Simulation summary

## interstitial O at the Σ5 (210)[001] symmetric tilt grain boundary in CsCl-type RuAl, 0.84 solute atoms per nm²
RPBE results
remark: not checked against measurements
E_seg at the most stable site vs. the same site type in bulk RuAl (negative if bound): -0.88 eV